α-Fe2O3 [R-3c] by r²SCAN+U+rVV10 → total magnetic moment per atom 0.00 μ_B/atom [lab value: saturation moment per atom 0.002 μB (α (hematite), in a saturating field, along perpendicular to [111], weak ferromagnetic moment of canted antiferromagnet)]
CsCa2Cl5 [Cmcm] by r²SCAN+rVV10 → total magnetic moment per atom 0.00 μ_B/atom
Fe3Ni5Si6B2 [P1, No. 1] by r2SCAN → total magnetic moment per atom 0.00 μ_B/atom
RuIrAs3S [P-1, No. 2] by r2SCAN → total magnetic moment per atom 0.00 μ_B/atom
Sc2Cr4Al3C3 [C2/m, No. 12] by r2SCAN → total magnetic moment per atom 0.00 μ_B/atom
KCu3O2(AsO4)2 [C2/m, No. 12] by r2SCAN → total magnetic moment per atom 0.12 μ_B/atom
La2O2Se [Amm2] by PBE → total magnetic moment per atom 0.00 μ_B/atom
KLa2MnS5 [I4/mcm] by r2SCAN → total magnetic moment per atom 0.44 μ_B/atom